orthorhombic CuGaIrNi in Pmmm, no. 47 by r²SCAN -> zz component of the Ir electric-field-gradient tensor in its principal axis system -17.4 ×10²¹ V/m², asymmetry parameter of the electric field gradient at Ir 0.46